Within LDA on r2SCAN+rVV10 geometries, a shorted capacitor of polar (Pca21) ZrO2 (111) between Ru(0001) electrodes (6 cation planes thick, hcp Ru strained to fit the film, abrupt single-domain model, polarization counted from cubic fluorite, with 1 O removed for each outermost cation at its top interface, polarized toward the top interface) (remark: not checked against measurements; includes any change in the interface's reconstruction) is found to have a reduction energy of the stoichiometric interface (relative to O2 at 0 K, uncorrected) of 4.47 eV per O removed.